First-principles data

harmonic transition-state theory on rev-vdW-DF2 predicts that the loss of one O atom from adsorbed RuO3 to the Ru(10-15) surface, leaving RuO2* and O* (remark: this method missed its lab check on barriers; the barrier may be too low, as DFT didn't follow the whole path) has a log10 of the forward rate constant in s⁻¹ at 200 °C of 11.3, a log10 of the forward rate constant in s⁻¹ at 300 °C of 11.5, a log10 of the forward rate constant in s⁻¹ at 400 °C of 11.8, a log10(k_rev/s⁻¹) at 300 °C, per site at unit coverages of 2.7 and a log10 of the probability of reaction per surface impingement from the gas at 300 °C of 0.0.

harmonic transition-state theory on RPBE//rev-vdW-DF2 gives the reaction AlH(N(CH3)2)* → AlH* + N(CH3)2* on Mo(110) (remark: a bond is so stretched that an adsorbate may be little more than its pieces; the barrier may be far too high, as the path may not begin at the reactant's lowest pose) a log10 of the forward rate constant in s⁻¹ at 200 °C of 7.1, a log10 of the forward rate constant in s⁻¹ at 300 °C of 8.2 and a log10 of the forward rate constant in s⁻¹ at 400 °C of 8.9.

harmonic transition-state theory on RPBE//rev-vdW-DF2 predicts that the loss of one H atom from adsorbed CHC to the Rh(111) surface, leaving C2* and H* has a log10 of the forward rate constant in s⁻¹ at 200 °C of 0.3, a log10 of the forward rate constant in s⁻¹ at 300 °C of 2.6, a log10 of the forward rate constant in s⁻¹ at 400 °C of 4.2 and a log10(k_rev/s⁻¹) at 300 °C, per site at unit coverages of 6.9.